First-principles data

compound, symmetry, case, functional, remark, result
wurtzite zinc oxide, "P63mc, No. 186", "S-Ag pair (S_O–Ag_Zn), charge 0, spin 1/2, about C3v symmetry, nucleus: Ag with 3 O at 2.19 to 2.21 Å and 1 S at 2.32 Å, part of the defect and with the most spin", r²SCAN on HSE06 geometries, "transition-metal guests' couplings missed their lab check; the orbital term is left out, and may be large", isotropic hyperfine coupling constant of ¹⁰⁷Ag 71.8 MHz; axial component b of the ¹⁰⁷Ag hyperfine tensor (A_∥ = A_iso + 2b) -24.9 MHz
manganese at the symmetric [-111] tilt boundary Σ7 (321) of bcc molybdenum, -, "Mo-site substitution, solute areal density 1.08 nm⁻²", r2SCAN, -, shortest Mn–Mo interatomic distance 2.47 Å; net Bader charge of the Mn solute atom -0.02 e; solute-induced expansion normal to the boundary (relative to the clean boundary) -0.06 Å
rutile titanium dioxide, -, "Mo substituting for Ti (Mo_Ti), charge 0, spin 1, about C2h symmetry, nucleus: Ti with 6 O at 1.93 to 1.98 Å, 3.58 Å from the atom with the most spin, mean of 2 alike", DD-PBE0 on HSE06 geometries, not checked against measurements, ⁴⁷Ti quadrupolar coupling constant -12.8 MHz
substitutional Ru at the Σ5(210)[001] symmetric tilt grain boundary in fcc Cu, -, "GB coverage: 1 Ru/(0.14 nm²), loading: tension along the GB normal, T: 0 K, lateral lattice: fixed, bicrystal: 30 sites, min. width: 3.6 Å, GB spacing: 12 Å", r2SCAN, -, "½(σ_xx + σ_yy) at peak σ_zz, z along the loading normal, tension positive 17.1 GPa; shear stress on the boundary plane at the peak normal stress 0.0 GPa"
hydroxylated (0001) surface of hexagonal La2O3 with 10.0 OH groups per nm², -, "O atom (in C3H8AlO2; bonded to H and Al; accepting an H bond from O) of the adsorbed product of the step O-AlMe(OiPr)* + H2O → O-Al(OH)(OiPr)* + CH4 (earlier: AlMe2(OiPr) monomer binds at O-H and loses Me as CH4), surface coverage 0.83 nm⁻²", r²SCAN on r²SCAN+rVV10 geometries, "one of several forms of this termination; the surface is metastable, as it has a lower form; the product may have lower forms; a little less sure, as it converged slowly", Bader charge of O with the core hole (hole charge included) -0.85 e; Bader electrons gained by the adsorbate upon core-hole creation (overestimates the charge transfer) 0.13
"SiH2Cl2* → SiH2Cl* + Cl* on Co-precovered, Si-terminated CoSi2(111) (5.4 Co/nm²)", -, 1.12 nm² surface supercell, r²SCAN+rVV10//rev-vdW-DF2, "the same calculation in rev-vdW-DF2 missed its lab check on clean surfaces' barriers; may include the slab's own magnetism; the barrier may be far too high, as the path may not begin at the reactant's lowest pose; the program warned about an electronic state", reverse E_a relative to isolated adsorbed products 2.35 eV
Si0.5Ge0.5(001) channel strained to Si with HfO2/SiO2 as gate dielectric, -, Si atom (bonded to 3 Ge at 2.36 to 2.38 Å and 1 Si at 2.38 Å; 5.5 Å from the defect's centre; 6.0 Å into the Si0.5Ge0.5 from the Si0.5Ge0.5/SiO2 interface at the channel's upper face) at interstitial H (charge +1; 8.1 Å into the Si0.5Ge0.5 from the Si0.5Ge0.5/SiO2 interface at the channel's lower face) in a stack, r²SCAN ΔSCF on HSE06 geometries, atoms' shifts narrowly missed their lab check; one small model of the interface; the alloy is an ordered stand-in; includes a wider rearrangement of the stack; atoms move off their sites; the frozen core made Si's shifts 12% too large in test molecules, Si 2p BE shift vs. the same atom without the defect 0.20 eV
added Ru atom in a-LaAlO3, -, "in charge state +2, mean value across supercells", r2SCAN, a learned potential made the glass, network deformation energy of the glass in the activated state of the diffusion hop 3.95 eV
HCOOH on the hfac-covered Rh(111) surface (1.3 hfac nm⁻²), -, "1.57 nm² cell, hfac: hexafluoroacetylacetonate", optB88-vdW//rev-vdW-DF2, the same calculation in rev-vdW-DF2 missed its lab check on clean surfaces, adsorbate binding energy (negative = attractive) -0.96 eV
c-indium(III) oxide, -, "vanadium substituting for In, charge +1, spin 1/2, on the In site with 6 O at a mean 2.19 Å, about C2 symmetry, nucleus: In with 6 O at 2.13 to 2.26 Å, 3.35 Å from the atom with the most spin, mean of 2 alike", r²SCAN on HSE06 geometries, the isotropic part lacks core polarization, ¹¹⁵In isotropic hyperfine constant 155 MHz; ¹¹⁵In dipolar hyperfine coupling T (A∥ = A_iso + 2T) 2.85 MHz
amorphous In-Ga oxide (In:Ga = 1:1), -, "O atom (bonded to 2 In and 1 Ga; 2.96 Å from the defect) at an O vacancy (charge +2; the missing O was bonded to 3 In and 1 Ga; nearest metals In at 2.4 Å, In at 2.5 Å, Ga at 2.7 Å, In at 2.7 Å and Ga at 3.2 Å)", HSE06 on r²SCAN geometries, such values missed their lab check; a learned potential made the glass; the structure isn't a minimum in HSE06, ¹⁷O quadrupolar coupling constant C_Q 5.34 MHz
wurtzite aluminum nitride, -, "vacancy-Ga pair (V_Al–Ga_Al), charge 0, spin 3/2, about Cs symmetry, nucleus: Al with 4 N at 1.86 to 1.89 Å, 1.86 Å from the atom with the most spin, mean of 2 alike, the lower in isotropic coupling's size of 2 such", HSE06, the isotropic part lacks core polarization, isotropic hyperfine parameter a for ²⁷Al -8.01 MHz; ²⁷Al dipolar hyperfine coupling b (A_∥ = a_iso + 2b) 0.39 MHz
clean Re(0001), -, "ordered monolayer of the carboxylic acid C19H38O2 (R-COOH → RCOO* + ½ H2, R = octadecyl), 4.36 × 10¹⁴ molecules/cm², 2 per cell", rev-vdW-DF2, -, number of gauche dihedrals in the tail chains 0 per cell; average number of bonds to the surface 2 per molecule; mean d(O_mol–Re_surf) 2.14 Å
amorphous InZnO_x (In/Zn = 1/2), -, "Zn atom (bonded to 4 O; 3.43 Å from the defect) at an O vacancy (charge 0; the missing O was bonded to 1 In and 2 Zn; nearest metals Zn at 1.6 Å, Zn at 1.6 Å, In at 1.9 Å, Zn at 3.3 Å and Zn at 3.4 Å)", r2SCAN, not checked against measurements; a learned potential made the glass; with the core hole its sign may differ, "Zn 1s binding energy shift in the initial-state approximation, relative to the Zn mean in the pristine film 0.07 eV; initial-state contribution to the Zn 1s binding energy shift, referenced to the same atom with no defect present 0.01 eV"
Ge4SeS3, "P-1, No. 2", "O substituting for Se (O_Se), atomically ordered alloy", r²SCAN+rVV10, -, Bader charge of the O atom in charge state 0 -1.27 e; Bader charge of the O atom in charge state -2 -1.29 e
glassy InGaZnO4, -, "reaction In-O + H2 → In-H + H-O of one molecule with one In-O bond, single representative site, r(In–O) = 2.19 Å, 6 O on the attacked In, 4 In on the leaving O, angles to the bond 108°/112°/139°", rev-vdW-DF2 on r²SCAN+rVV10 geometries, not checked against measurements; a learned potential made the glass; the search is unsure in glasses with a metal, encounter complex energy relative to the infinitely separated molecule and glass 0.71 eV
MgO, Fm-3m, "interstitial As, charge -1, no free-carrier scattering, 1e20 defects/cm³", PBEsol (partly with r²SCAN force constants) + T-matrix and Boltzmann transport, the same calculation in r2SCAN missed its lab check on dopants that give free carriers; the defect's scattering is probably a little low, mean defect scattering rate of 2 THz phonons 32 ns⁻¹; mean defect scattering rate of 3 THz phonons 450 ns⁻¹; mean defect scattering rate of 4 THz phonons 740 ns⁻¹; mean defect scattering rate of 6 THz phonons 320 ns⁻¹; mean defect scattering rate of 8 THz phonons 250 ns⁻¹; mean defect scattering rate of 12 THz phonons 350 ns⁻¹
4H-silicon carbide, -, "Mg-B pair (Mg_Si–B_Si), 4H polytype, charge 0, spin 3/2, on the quasi-cubic site of Si and the quasi-cubic site of Si, about C1 symmetry, nucleus: Mg with 4 C at 2.12 to 2.16 Å, part of the defect, 2.12 Å from the atom with the most spin", DD-PBE0 on HSE06 geometries, the ground state is unsure, atomic spin population (Voronoi partitioning) 0.150 electrons
near-interface V_O–N defect in the m-HfO2(001)/a-SiO2 stack, -, "2.5 Å from interface 1, on the monoclinic HfO2 side", HSE06, one site in one model, "net spin magnetic moment in charge state +4 1 μB; shortest bond distance from the N atom, to a neighbouring O, charge state +4 1.319 Å; IAO charge on the nitrogen atom (q = +4) 0.09 e; max. Hirshfeld spin per atom (N, q = +4) 0.49 μB"
polar orthorhombic (Pca21) ZrO2 with Al on 6.25% of the cation sites and Cl on 3.12% of the anion sites, -, "unstressed, one Zr30Al2O62Cl2 SQS, uniform polarization inversion, SA-type oxygen displacement across the cation planes, Pbcm structure on the path", r2SCAN, the same calculation in r2SCAN+rVV10 missed its lab check; real films switch at far lower fields, "intrinsic switching field from the maximum slope of the energy path, forward 18.0 MV/cm; intrinsic coercive field from the maximum slope of the switching path, backward 18.1 MV/cm"
"cleavage of the Si-C bond in SiF3-C6H5 by aqueous OH⁻, a cluster model for as-deposited and plasma-treated low-k dielectrics", -, "3 additional explicit water molecules, 1 M etchant, associative mechanism", ωB97M-V/SMD//B3LYP-D4, this method missed its lab check, "Gibbs energy change from the separated reactants to the first intermediate (adduct) at 25 °C -66.3 kJ mol⁻¹; ΔG(separated reactants → transition state 2) for forming the Si–O bond at 25 °C -27.6 kJ mol⁻¹; ΔG of the second intermediate vs. separated reactants (adduct, 25 °C) -27.9 kJ mol⁻¹; free-energy level of the third transition state relative to the separated reactants, Si-C bond scission with H transfer, 25 °C 65.6 kJ mol⁻¹; ΔG of the product complex vs. separated reactants (25 °C) -166.0 kJ mol⁻¹"
zinc-blende InP, F-43m, "Rh on In's site, net spin 1 μB at charge +1 and 2 μB at charge 0", DD-r²SCAN, the spin is unsure; such values missed their lab check, emission FWHM at 0 K for electron capture in charge state +1 0.14 eV; full width at half maximum of the emission band at 0 K for hole capture at charge 0 0.13 eV
"ZrO2:N,F in the polar Pca21 orthorhombic phase, 3.12% N and 3.12% F anion-site substitution", -, "unstressed, Zr32O60N2F2 simulation cell, uniform polarization switching through a tetragonal intermediate structure", r²SCAN+rVV10, -, average displacement of the anions with respect to the cations 0.563 Å; effective charge of an anion over its travel -1.90 e
α-cristobalite SiO2(101) with 4.9 single silanols per nm², -, "C atom (in C12H34HfN4; bonded to 3 H and N; C-N 1.48 Å; one of 3 alike) of reacted Hf(NEtMe)4 (turned into C12H34HfN4 (with H2 from the slab, on O)), coverage 0.61 per nm²", PBEsol ΔSCF on r²SCAN+rVV10 geometries, not checked against measurements; other products may be lower, "C 1s CLS referenced to C bonded to 3 H and N in free Hf(NMeEt)4, average of 4 like atoms 0.58 eV"